First-principles data

compound & symmetry & method & λ$_{dip}$ (reflectance) [nm] & reflectance R(λ$_{dip}$) [%] \\
\hline
orthorhombic lanthanum iridium platinum germanide La$_{3}$Ir$_{2}$Pt$_{2}$Ge$_{4}$ & Immm, no. 71 & DFT-r2SCAN & 530 & 39 \\
orthorhombic Ba-Pt-Cu-Al compound BaPtCuAl$_{5}$ & Imm2, no. 44 & DFT-r2SCAN & 670 & 53 \\
orthorhombic protactinium hydride Pa$_{2}$H$_{5}$ & Ibam, no. 72 & DFT-r2SCAN & 400 & 32 \\
orthorhombic calcium lanthanum palladium arsenide CaLa$_{2}$Pd$_{4}$As$_{4}$ & Pmmm, no. 47 & DFT-r2SCAN & 610 & 40 \\
orthorhombic calcium silicide Ca$_{2}$Si$_{3}$ & Cmcm, no. 63 & DFT-r2SCAN & 530 & 22 \\
Ru2Al9 & P21/c & DFT-r2SCAN & 630 & 50 \\
tetragonal scandium platinum germanide Sc$_{2}$PtGe$_{2}$ & P4/mbm, no. 127 & DFT-r2SCAN & 630 & 45 \\
LaYMg6 & R-3m & DFT-r2SCAN & 720 & 54 \\
ZrPtAl5 & P4/mmm & DFT-r2SCAN & 460 & 46 \\
orthorhombic Zr-Rh-Zn compound Zr$_{5}$Rh$_{6}$Zn & Immm, no. 71 & DFT-r2SCAN & 560 & 40 \\
CuAg2Zn5 & I4/mmm & DFT-r2SCAN & 470 & 64 \\
Sc2Pd9Ag & P4/mmm & DFT-r2SCAN & 670 & 47 \\
tetragonal zirconium cobalt boride ZrCo$_{2}$B$_{2}$ & I4/mmm, no. 139 & DFT-r2SCAN & 400 & 37 \\
La5Sb2NSe & P4/mmm & r²SCAN+rVV10 & 690 & 22 \\
B32 LiCd & - & DFT-r2SCAN & 450 & 7 \\
cubic Sr-Ir-In compound Sr$_{3}$Ir$_{4}$In$_{4}$ & I$\bar{4}$3m, no. 217 & DFT-r2SCAN & 480 & 30 \\
hexagonal As1 C2 Ge1 Hf4 & P$\bar{6}$m2, no. 187 & DFT-r2SCAN & 400 & 40 \\
rhombohedral C3 N1 S4 Y8 & R$\bar{3}$m, no. 166 & DFT-r2SCAN & 390 & 22 \\
tetragonal Rh-Mn-In compound Rh$_{2}$MnIn & P4/mmm, no. 123 & DFT-r2SCAN & 390 & 41 \\
orthorhombic Y-Zn-In compound Y$_{2}$Zn$_{2}$In & Cmmm, no. 65 & DFT-r2SCAN & 570 & 41 \\
RhHg2 & P4/mmm & DFT-r2SCAN & 440 & 32 \\
tetragonal scandium titanium nitride Sc$_{4}$TiN$_{4}$ & I4/m, no. 87 & DFT-r2SCAN & 580 & 21 \\
tetragonal Mg-Zr-Nb compound MgZr$_{2}$Nb & P4/mmm, no. 123 & DFT-r2SCAN & 640 & 48 \\
tetragonal As1 Si1 Zr1 & P4/nmm, no. 129 & DFT-r2SCAN & 620 & 40 \\
B2 plutonium monotelluride & - & r²SCAN+rVV10 & 670 & 27 \\
tetragonal chromium iron zinc nitride Cr$_{2}$FeZnN & P4/mmm, no. 123 & DFT-r2SCAN & 490 & 42 \\
orthorhombic Er-Al compound Er$_{2}$Al & Pnma, no. 62 & DFT-r2SCAN & 430 & 47 \\
La8P3NSe4 & R-3m & r²SCAN+rVV10 & 720 & 6 \\
trigonal calcium yttrium platinum phosphide CaYPt$_{2}$P$_{2}$ & P$\bar{3}$m1, no. 164 & DFT-r2SCAN & 410 & 27 \\
Sr2MgAg3In4 & P-4m2 & DFT-r2SCAN & 410 & 43 \\
orthorhombic titanium niobium carbide TiNb$_{3}$C$_{4}$ & Cmmm, no. 65 & DFT-r2SCAN & 500 & 34 \\
rhombohedral Mg-Pd-Al compound MgPd$_{6}$Al$_{8}$ & R$\bar{3}$, no. 148 & DFT-r2SCAN & 410 & 34 \\